First-principles data

Gd2GeAt2 in P-3m1 by r2SCAN+rVV10 -> per-atom electron population of the occupied Ge(4p) states 3.3, occupied Ge 4p band centre relative to the VBM -1.02 eV, per-atom electron population of the occupied At(6p) states 5.2, occupied At 6p band centre relative to the VBM -3.03 eV